formula  symmetry  case  functional  calculated bandgap [eV]
HfZr2CN2  I4/mmm  (110) surface, 6.9 Å film  HSE06  0.0
Sc2Au2Zn3  -  (100) film, about 9 Å thick (on the ordered crystal's own axes)  HISS  0.0
La2BiSn3O6Br3  No. 8  -  rSCAN  2.4
Ir2Rh  -  slab model of the (001) surface, about 11 Å thick, with Ag for the outermost Rh  HSEsol  0.0
K2AgAuS2  C2/m  (010) surface, 9.5 Å film  HISS  3.4
Nb3SiN  Cmcm  (110) surface, 9.4 Å film  HSE06  0.0
Nb6WPd  I4/mmm  (100) surface, 11.4 Å film  HSE06  0.0
GdCu2In  Fm-3m  (110) surface, 4.6 Å film  N12  0.0
InPd4Sb3  -  (010) film, about 11 Å thick (on the ordered crystal's own axes), with P for the outermost Sb  r²SCAN  0.0
scheelite-type SrWO4  -  -  evGW@r²SCAN  7.6
Pt2Ni5Ga2  No. 12  (100) surface, 10.5 Å film  HSE12s  0.0
SrPt2SnAs  No. 11  -  OFR2  0.0